DFT results

| Compound | System | Theory | Remark | Result |
|---|---|---|---|---|
| (Mg, Si) co-doped layered hexagonal AlN with 16.7% Mg and 16.7% Si on the cation sites, layers held flat | +1% biaxial strain relative to the wurtzite phase's (0001) plane, one Al32Mg8Si8N48 SQS cell | r²SCAN+rVV10 | - | volume per cation 18.76 Å3; unit-cell c/a ratio 1.389; average biaxial film stress σ_f (compressive negative) -24.2 GPa |
| wurtzite AlN with Be on 25% of the cation sites and Hf on 25% of the cation sites | stress-free, one quasi-random Al24Be12Hf12N48 cell, lowest unconstrained path found for polarization reversal in 48 formula units | r²SCAN+rVV10 | - | V_TS per cation 21.73 Å3; lattice parameter ratio c/a of the transition-state structure 1.498; computed band gap E_g (at the transition state) 2.42 eV |
| Mg-doped polar orthorhombic Hf0.25Zr0.75O2 (Pca2₁) with Mg on 6.25% of cation sites and charge-compensating vacancies on 3.12% of O sites | cell relaxed to zero stress, single Zr23Hf7Mg2O62 SQS, lowest-energy polarization inversion path found with no imposed uniformity, 32 f.u. | r²SCAN+rVV10 | - | V_TS per cation 33.51 Å3; computed band gap E_g (at the transition state) 4.36 eV |
| Li-Ti co-doped wurtzite GaN with 4.17% Li and 8.33% Ti on the cation sites | 0 GPa, one Ga42Ti4Li2N48 quasirandom supercell, spatially uniform +P to −P switching through P6_3/mmc | r²SCAN+rVV10 | - | V_TS per cation 22.12 Å3; lattice parameter ratio c/a of the transition-state structure 1.394; computed band gap E_g (at the transition state) 1.91 eV |
| N-doped tetragonal (P42/nmc) Hf0.5Zr0.5O2 with N on 3.12% of anion sites and charge-compensating O vacancies on 1.56% of O sites | on a (111) polar-phase template at -2% epitaxial strain, in its own energetically favored orientation, one Hf16Zr16O61N2 quasirandom configuration | r²SCAN+rVV10 | the tetragonal cell is distorted, and is tetragonal only on average | volume per cation 33.08 Å3; average biaxial film stress σ_f (compressive negative) -2.9 GPa |
| AlN (wurtzite, overall cation-site occupancy: Mg 12.5%, Zr 12.5%, dopants only in every other basal plane) | σ = 0, Al36Mg6Zr6N48 cell, lowest unconstrained +P → −P path found for 48 f.u. | r²SCAN+rVV10 | - | V_TS per cation 22.70 Å3; lattice parameter ratio c/a of the transition-state structure 1.575; computed band gap E_g (at the transition state) 2.50 eV |
| rock salt AlN with Li on 16.7% of the cation sites and P on 16.7% of the cation sites | stress-free, one quasi-random Al32Li8P8N48 cell | r²SCAN+rVV10 | - | volume per cation 16.81 Å3 |